Compound & Symmetry & Case & Functional & Remark & Result \\
\hline
B-Ta2O5 & C2/c & Mo on Ta's site & HSE06 & - & nearest-neighbour distance dNN of Mo (neighbour: O), charge +1 1.72 angstrom; displacement of Mo from the lattice site in charge state +1 0.03 angstrom; nearest-neighbour distance dNN of Mo (neighbour: O), charge 0 1.72 angstrom; displacement of Mo from the lattice site in charge state 0 0.04 angstrom; nearest-neighbour distance dNN of Mo (neighbour: O), charge -1 1.85 angstrom; displacement of Mo from the lattice site in charge state -1 0.08 angstrom \\
tetragonal O3PbTi & - & Mo in an interstitial position & DD-RSH-CAM & this charge state isn't settled & nearest-neighbour distance dNN of Mo (neighbour: O), charge +6 1.88 angstrom; nearest-neighbour distance dNN of Mo (neighbour: O), charge +5 1.92 angstrom; nearest-neighbour distance dNN of Mo (neighbour: O), charge +4 1.96 angstrom; nearest-neighbour distance dNN of Mo (neighbour: O), charge +2 2.02 angstrom \\
rhombohedral FOY & No. 166 & Mo in an interstitial position & HSE06 & this charge state isn't settled & nearest-neighbour distance dNN of Mo (neighbour: O), charge 0 2.26 angstrom \\
tetragonal BaO3Ti & No. 99 & Mo in an interstitial position & DD-RSH-CAM & the perfect host is probably unstable at 0 K & nearest-neighbour distance dNN of Mo (neighbour: O), charge +6 1.73 angstrom; nearest-neighbour distance dNN of Mo (neighbour: O), charge +5 1.81 angstrom; nearest-neighbour distance dNN of Mo (neighbour: O), charge +4 1.88 angstrom; nearest-neighbour distance dNN of Mo (neighbour: O), charge +3 1.95 angstrom; nearest-neighbour distance dNN of Mo (neighbour: O), charge +2 2.04 angstrom; nearest-neighbour distance dNN of Mo (neighbour: O), charge 0 2.06 angstrom \\
tetragonal O2Zr & - & Mo in an interstitial position & HSE06 & this charge state isn't settled & nearest-neighbour distance dNN of Mo (neighbour: O), charge +6 1.82 angstrom; nearest-neighbour distance dNN of Mo (neighbour: O), charge +5 1.88 angstrom; nearest-neighbour distance dNN of Mo (neighbour: O), charge +4 2.09 angstrom; nearest-neighbour distance dNN of Mo (neighbour: O), charge +3 2.08 angstrom; nearest-neighbour distance dNN of Mo (neighbour: O), charge +2 2.11 angstrom \\
zircon-type HfO4Si & - & Mo in an interstitial position & r2SCAN & - & nearest-neighbour distance dNN of Mo (neighbour: O), charge +6 1.74 angstrom; nearest-neighbour distance dNN of Mo (neighbour: O), charge +5 1.74 angstrom; nearest-neighbour distance dNN of Mo (neighbour: O), charge +3 2.02 angstrom; nearest-neighbour distance dNN of Mo (neighbour: O), charge +2 2.09 angstrom; nearest-neighbour distance dNN of Mo (neighbour: O), charge +1 2.16 angstrom; nearest-neighbour distance dNN of Mo (neighbour: O), charge 0 2.18 angstrom \\
corundum (Al2O3) & - & substitutional Mo on the Al site & HSE06 & - & nearest-neighbour distance dNN of Mo (neighbour: O), charge +3 1.81 angstrom; displacement of Mo from the lattice site in charge state +3 0.01 angstrom; nearest-neighbour distance dNN of Mo (neighbour: O), charge +2 1.82 angstrom; displacement of Mo from the lattice site in charge state +2 0.04 angstrom; nearest-neighbour distance dNN of Mo (neighbour: O), charge +1 1.95 angstrom; displacement of Mo from the lattice site in charge state +1 0.01 angstrom \\
α-Ga2O3 & R-3c & Mo on Ga's site & DD-RSH-CAM & this charge state isn't settled & nearest-neighbour distance dNN of Mo (neighbour: O), charge 0 2.07 angstrom; displacement of Mo from the lattice site in charge state 0 0.06 angstrom \\